Computed values

With rev-vdW-DF2, we obtain for the band of the symmetric Si-C stretch of CH3 bonded to Si (one mode per cell) at the reacting site after the step Si-H* + SiMe3(NMe2) → Si-SiMe3* + HNMe2 on H/Si0.5Ge0.5(100)-(2×1) with two H per dimer (one on each atom) (in-plane cell area of 1.2 nm²) (remark: one random arrangement of the alloy; the product may have lower forms) a mean length of the stretching bonds of 1.885 Å.
Calculations on gaseous PH3 (name: phosphine) with binary-encounter-Bethe (BEB) theory on Hartree-Fock orbitals with an ωB97M-V threshold (remark: not checked against measurements) yield a peak total electron-impact ionization cross section of 4.86 Å² and an electron energy at the peak of the ionization cross section of 60 eV.
Calculations on an O vacancy (charge +1; the missing O was bonded to 3 Ga; nearest metals Ga at 1.7 Å, Ga at 1.9 Å, Ga at 2.3 Å, In at 3.5 Å and Ga at 3.7 Å) in amorphous In-Ga oxide (In:Ga = 1:5) with HSE06 on r2SCAN geometries (remark: not checked against measurements; a learned potential made the glass; this form is never the stable one in HSE06) yield a standard deviation of the whole ESR pattern from In, Ga and H hyperfine splittings of 54.4 mT, a standard deviation of the whole ESR pattern from In, Ga and H hyperfine splittings (without the nucleus that adds most) of 23.8 mT and a participation ratio of the spin (as a share of a cell of about 180 atoms) of 0.038.
With DFT-PBEsol, we obtain for the Cu(Si) defect in hexagonal NbSi2 (niobium disilicide) (space group #180) (remark: not checked against measurements) a formation energy relative to that of Cu's most stable site (extreme Nb-rich limit, where a native defect costs no energy) of 0.00 eV, a formation energy relative to that of Cu's most stable site (extreme Si-rich limit, where a native defect costs no energy) of 2.32 eV and a formation energy relative to that of Cu's most stable site (chemical potentials midway between their two extremes) of 0.00 eV.